1. W(110) with adsorbed W(CH$_3$NCH$_2$): rev-vdW-DF2 shortest tungsten-tungsten bond from adsorbate to surface 2.45 angstrom, shortest C-W distance (adsorbate C, surface W) 2.40 angstrom, shortest H-W distance (adsorbate H, surface W) 2.15 angstrom, shortest N-W distance (adsorbate N, surface W) 2.17 angstrom, max. C-H bond length (adsorbate) 1.14 angstrom, r(W–N) within the adsorbate 2.11 angstrom